Q: What does DFT-r2SCAN give for PdFe2Hf3 (#123)?
A: The log-log slope of magnetic moment versus volume is 2.31 and the bulk modulus is 152 GPa.

Task: estimate the DFT-r2SCAN result for RuCo2Zr3 (#123).
Answer: log-log slope of magnetic moment versus volume 1.64 and bulk modulus 151 GPa